Calculated properties

1. aluminum nitride (space group #186), brittle cleavage parallel to the (10-11) crystallographic plane, wurtzite structure, cut between atomic planes 0.39 Å apart, with Al outermost on both sides: r2SCAN rigid decohesion energy at an opening of 0.15 Å 0.237 J/m2, rigid decohesion energy at an opening of 0.3 Å 0.811 J/m2, rigid decohesion energy at an opening of 0.45 Å 1.566 J/m2, rigid decohesion energy at an opening of 0.6 Å 2.398 J/m2, rigid decohesion energy at an opening of 0.8 Å 3.516 J/m2, rigid decohesion energy at an opening of 1.05 Å 4.804 J/m2
2. Σ5 (210)[001] symmetric tilt GB in CsCl-type RuAl with Mn on Ru sites, 2.51 solute atoms per nm²: r2SCAN + Landauer transport (remark: this method missed its lab check on pure metals' clean boundaries; what a magnetic solute adds depends strongly on the functional; may not be converged) RA of the spin-up channel alone 4.13 fΩ m², AR_↓ 4.48 fΩ m²
3. amorphous In-Ga-Zn oxide (In:Ga:Zn = 4:1:1), In atom (bonded to 6 O; 2.67 Å from the defect) at interstitial H (charge -1; as a hydroxyl; nearest metals In at 2.5 Å, In at 2.7 Å, In at 2.8 Å, In at 3.2 Å and In at 3.3 Å): r2SCAN (remark: not checked against measurements; a learned potential made the glass; metals trap two of the electrons, and in HSE06 such forms are almost never as stable as charge +1; includes a lasting rearrangement of the glass; without the cell's charged background, about 0.2 eV higher per unit of positive charge; with the core hole its sign may differ) initial-state ΔBE(In 1s) vs. the In mean in the defect-free film -0.26 eV, In 1s BE shift (initial state only, same atom, defective minus pristine) -0.12 eV
4. H transfer to the surface (Si₃H₈* → SiH₃SiH₂SiH₂* + H*) on the Si-terminated (112) slab of tetragonal WSi₂ with a preadsorbed O layer of 12.9 atoms nm⁻², 1.24 nm² cell: harmonic transition-state theory on optB88-vdW//rev-vdW-DF2 (remark: the same calculation in rev-vdW-DF2 missed its lab check on clean surfaces' barriers; the surface itself rearranges; may include a further rebuilding of the surface) log₁₀(k_−1/s⁻¹), reverse step, per site with θ = 1 for each reacting adsorbate, T = 300 °C 0.1, base-10 logarithm of the reaction probability per incident gas molecule at 300 °C, if not blocked by the layer -8.3
5. *CH₃CH₂I → *CH₃CHI + *H on CH₂CHCHCH₂*-precovered Ru(0001), 2.0 CH₂CHCHCH₂* nm⁻², 1.02 nm² cell: RPBE//rev-vdW-DF2 (remark: any barrier to entering the layer is left out; only an estimate, as no saddle converged; further bonds break past the saddle; the top lies below the separated reactants or products) transition-state energy referenced to the vapour-phase reactant 0.73 eV
6. amorphous phase of Zr₂Al₂O₇, reaction Al-O + H2 → Al-H + H-O of one molecule with one Al-O bond, at one 1.86 Å bond picked for a low transition state, with the attacked Al bonded to 5 O, and the leaving O to 2 Al and 2 Zr at angles of 90°, 132° and 140° to the bond, in the product: r2SCAN+rVV10 (remark: a learned potential made the glass; other bonds change too) internuclear distance r between the attacked aluminum and the leaving oxygen 3.03 Å, Al–H distance (attacked atom to the molecule's attacking atom) 1.70 Å, interatomic distance between the reacting molecule's attacking H and the migrating H 1.21 Å, O(leaving)–H(transferred) distance 1.03 Å
7. clean Mo(110), F atom (bonded to Ti) of intact adsorbed TiF4, coverage 0.89 per nm²: RPBE ΔSCF on r2SCAN+rVV10 geometries (remark: not checked against measurements) F 1s binding energy shift relative to F bonded to Ti in gas-phase TiF₄ (work function of the adsorbate-free surface added) -4.12 eV
8. initially bare Si(111), with adatoms and rest atoms (2×2), after adsorbing 7.8 HBr per nm², removal of one surface atom as SiBr3(g), 1.53 nm² cell: r2SCAN+rVV10 (remark: not checked against measurements; a rebuilt layer, which a real surface needn't reach; an upper bound) ΔE_removal at the most favorable site found, with any ligands drawn from the surface 2.51 eV
9. adatom of fluorine on the (100)-oriented rhodium surface, 1.7 F atoms/nm², most stable site: rev-vdW-DF2 maximum atomic displacement d_max in the host 0.08 Å, lattice distortion energy of the host 0.06 eV
10. subsurface interstitial N under the Al-terminated NiAl(100) surface, 1.5 N atoms/nm², most stable site up to 2.15 Å deep: RPBE on rescaled rev-vdW-DF2 geometries (remark: the same calculation in rev-vdW-DF2 missed its lab check on pure metals) energy relative to the adsorbed state N* 2.08 eV
11. clean Co(0001), surface Co atom (bonded to H and 9 Co, and to Si of the adsorbate; 0.1 Å above the adsorbate-free surface's top heavy atom; one of 6 alike) beside intact adsorbed trisilylamine, coverage 1.19 per nm²: r2SCAN ΔSCF on r2SCAN+rVV10 geometries (remark: its lab check passed, but had no case like this; at best metastable, as a reacted form is lower; about the mean of a spin-split line) Co 2p3/2 binding energy shift relative to the substrate peak 0.03 eV, Co 2p3/2 CLS in the initial-state approximation, relative to the substrate peak -0.14 eV, core-hole screening contribution to the Co 2p3/2 BE shift relative to the substrate signal 0.17 eV
12. aqueous cleavage of the Si-H bond of SiH-H on an edge of a ten-atom cage cut from silicon and capped with H, as on a (100) face (a cluster model of silicon) by acid hydrolysis with H3O⁺, 3 further explicit waters, etchant at 1 mol/L, direct path with no adduct: B3LYP-D4/C-PCM (remark: this method missed its lab check; probably too high, as the hydronium must stay beside the bond) Gibbs free energy rise ΔG (25 °C, between the two barrier-defining points of ωB97M-V) 147.9 kJ mol⁻¹
13. SrF₂ (111) surface, reaction Sr* + 2 F* + NH3(g) → Sr vacancy + SrF(NH2)(g) + HF(g) at a top Sr atom (originally bonded to 7 F), 1.29 nm² cell: ωB97M-V//r2SCAN+rVV10 (remark: r2SCAN+rVV10 missed its lab check on which materials etch) net reaction energy per atom removed 8.52 eV
14. interstitial H near the interface of SiO2 on the polar faces of GaN, 1.2 Å into the GaN from interface 1, the Ga face, (0001), of GaN against SiO2, bonded to 1 N at charge +1, bonded to 1 Ga at charge -1: HSE06 (remark: one site in one model; its depth differs with its charge) total spin magnetic moment (q = -1) 0.00 μB, d(H–Ga), shortest bond of the H atom, q = -1 1.536 Å, q_IAO(H), charge state -1 -0.08 e
15. O/Ir(111) at θ = 1/4 ML, fcc hollow sites, (2×2), band of the C-H stretch of CH bonded to two C and Ru (the higher in wavenumber of 2 such; 7 modes per cell) at the reacting site after the step Ru(EtCp)2 → C14H17Ru* + H* (Ru(EtCp)2 dissociates at a C-H bond of an ethyl's CH3), 1.0 nm² cell: r2SCAN+rVV10 (remark: the product may have lower forms) average length of the bonds undergoing the stretching vibration 1.081 Å, Cartesian interatomic force constant along the bond 33.7 eV/Å²
16. ferroelectric o-phase (Pca21) Hf₀.₅Zr₀.₅O₂ (001) layer between two grounded O-terminated RuO₂ (100) contacts, 8 cation planes thick, ordered alloy, rutile RuO2 strained to fit the film, abrupt single-domain model, polarization counted from cubic fluorite, with 1/2 O added for each outermost cation at its top interface, polarized away from the top interface: PBEsol with a finer k-mesh on r2SCAN+rVV10 geometries (remark: not checked against measurements; the film became distorted at an interface; the reference film became distorted at an interface; includes any change in the interface's reconstruction) energy relative to the stoichiometric interface (O₂ reference at 0 K, uncorrected) 0.54 eV per O added
17. tantalum metal (space group #229), interstitial Rh diffusion: r2SCAN q_Bader(Rh) at the transition state -1.64 e, m_Rh at the TS 0 μB, saddle-point relaxation volume 22.7 Å³, shortest Rh-Ta interatomic distance at the saddle point 2.33 Å
18. orthorhombic Hf₀.₅Zr₀.₅O₂ capacitor with TiN(111) electrodes and an excess of 5.6 oxygen atoms per nm², Ti atom (bonded to 3 N at 2.00 to 2.18 Å, 3 O at 2.17 to 2.66 Å and 1 F at 2.41 Å; bonded to the added F; in the electrode's outer plane that the polarization points towards) at interstitial F (1.6 Å into the electrode from the electrode's outer plane that the polarization points towards) in a stack: r2SCAN ΔSCF (remark: atoms' shifts narrowly missed their lab check; one small model of the interface; the oxide has a head-to-head domain wall; includes a wider rearrangement of the stack; atoms move off their sites; the defect has rebonded away from its first site) Ti 2p3/2 core-electron binding energy (CEBE) from the Fermi level, with one-line calibration to experiment 455.04 eV, Ti 2p BE shift vs. the mean BE inside the defect-free electrode -0.12 eV
19. gas-phase protolysis Al(CH3CH(CH3)O)(CH3)2 + CH3C(O)OH → Al(CH3CH(CH3)O)(CH3C(O)O)(CH3) + CH4: ωB97X-D3(BJ) S(products) − S(reactants) at 298 K and 1 bar -59.9 J/(mol K), zero-point vibrational energy contribution to the heat of reaction 1.0 kJ mol⁻¹
20. polar orthorhombic (Pca21) HfO2 with Sc on 12.5% of the cation sites and W on 6.25% of the cation sites, stress-free, one quasi-random Hf26Sc4W2O64 cell, uniform polarization reversal with the polar and spacer layers swapping roles: LDA (remark: not checked against measurements) end-point energy difference of the switching path (final minus initial) at fixed dopant arrangement -1.5 meV per formula unit, P_sp (half the switching charge along c) 55.2 μC/cm2
21. RuCl₂(CO)₂ + HI → RuHCl₂I(CO)₂ (gas phase, oxidative addition): ωB97M-V//ωB97X-D3(BJ) (remark: this method missed its lab check on transition metals' reaction enthalpies) H(products) − H(reactants) at 298 K 13.4 kJ mol⁻¹, reaction Gibbs free energy (T = 100 °C, p = 1 bar) 67.7 kJ mol⁻¹, reaction Gibbs free energy (T = 200 °C, p = 1 bar) 82.6 kJ mol⁻¹, reaction Gibbs free energy (T = 300 °C, p = 1 bar) 97.3 kJ mol⁻¹, reaction Gibbs free energy (T = 400 °C, p = 1 bar) 112.0 kJ mol⁻¹
22. pristine α-Al₂O₃(1-102), ordered monolayer of the amine C18H39N (R-NH2 → RNH2*, R = octadecyl), 2.74 molecules per nm², 2 per cell: rev-vdW-DF2 (remark: this kind of calculation missed its lab check) ML thickness (top atom of uncoated substrate to top atom of film, leaving out H) 12.4 Å
23. antiferrodistortive STO, Ti-site Ir (Ir_Ti), charge -1, atom: O with 1 Ti at 1.88 Å, 1 Ir at 2.01 Å and 4 Sr at 2.68 to 2.85 Å, 2.0 Å from the defect: PBEsol ΔSCF on r2SCAN geometries (remark: such values missed their lab check) ΔE_B(O 1s) relative to the same site in the perfect lattice 0.60 eV, O 1s BE shift referenced to the mean over O sites in the pristine host 0.60 eV
24. bare (110) face of In₀.₅Ga₀.₅As, surface Ga atom (bonded to 3 As, and to Cl of the adsorbate; 0.6 Å below the adsorbate-free surface's top heavy atom) beside intact adsorbed HfCl4, coverage 0.69 per nm²: PBEsol ΔSCF on r2SCAN+rVV10 geometries (remark: its lab check passed, but had no case like this; the alloy is an ordered stand-in; its calibration, in a metal, may not carry over) Ga 2p3/2 BE (vs. E_vac of the adsorbate-free surface, one-point calibration to experiment) 1121.66 eV